intermetallic CuAuSn (Pnma) by r²SCAN → E_form -0.1 eV atom⁻¹
In3TlAsP3 (Pmm2) by r2SCAN+rVV10 → E_form -0.2 eV atom⁻¹